Within r2SCAN+rVV10, Ir2SnO6 [Cmmm, #65] is found to have a largest atomic moment of 0.28 μB, a magnetisation of 0.00 T, a size of the spin polarisation at Fermi level of 0.00 % and a lead of parallel spins over the best other order of -5 meV per magnetic atom.
VFeCaO5 [C2/c, #15] was studied in r2SCAN+U, where its largest atomic moment equals 3.81 μB, its magnetisation equals 0.00 T and its lead of parallel spins over the best other order equals -157 meV per magnetic atom.